Simulation summary

When chlorine at the oxygen position in bixbyite In2O3 (Ia-3) (C1-symmetric defect with net charge +1) is calculated with HSE06 at r2SCAN's lattice, the mean separation of the defect's chlorine atom from 2 neighbouring indium atoms is 2.444 angstrom.